Calculated properties

rutile hafnium oxide (P4<sub>2</sub>/mnm), neutral vacancy on the Hf sublattice (V<sub>Hf</sub>), 24-atom cell by DFT (PBE) -> total spin magnetic moment of the cell 3.992 μB, highest spin magnetic moment among all atomic sites 0.568 μB
GeSiO<sub>4</sub> (010) surface (Cmmm), 12.4 Å film by DFT (PBE) -> calculated E<sub>g</sub> (direct) 2.244 eV
BiZnHgBr (11-20) surface (P3m1), 9.4 Å film by DFT (PBEsol) -> conduction band minimum below the vacuum level 4.18 eV
FeCo (010) surface (Cmme), 6.0 Å film by revPBE -> net magnetic moment μ 2.26 Bohr magnetons per atom
zinc-blende gallium antimonide (110) surface (F-43m), 8.6 Å film by hybrid DFT (HSE06) -> ionization potential (IP) 4.90 eV [expt.: ionisation energy 4.79 eV (single crystal, (110) face, 1x1 surface)]
CuNiCo (I4mm) by DFT (r2SCAN) -> net magnetic moment μ 0.82 Bohr magnetons per atom
chalcopyrite copper gallium diselenide (110) surface, 4.0 Å film by DFT-LDA -> ionization potential (IP) 5.73 eV
Ni<sub>3</sub>Pt<sub>4</sub>Fe (P-4m2) by DFT (PBE) -> DOS within ~0.4 eV of E<sub>F</sub> 1.089 states/eV per atom, spin polarization P close to the Fermi level -31.42 %, highest spin magnetic moment among all atomic sites 3.028 μB
Ni<sub>2</sub>CoSi<sub>6</sub> (Immm) by DFT (r2SCAN) -> DOS within ~0.2 eV of E<sub>F</sub> 0.118 states/eV per atom
Al2AsPO8 (I-4) by DFT (PBEsol) -> mixing energy relative to AlAsO<sub>4</sub> and AlPO<sub>4</sub> in the I-4 structure 1.617 meV per atom
Ag<sub>2</sub>O (silver oxide), thin (111)-oriented layer, about 8 Å thick, with Se for the outermost O by optB86b-vdW -> ionization potential (IP) 5.36 eV
Pt2GeSi, (100) film, about 7 Å thick (on the ordered crystal's own axes), with Sn for the outermost Ge by DFT-LDA -> DOS within ~0.2 eV of E<sub>F</sub> 0.372 states/eV per atom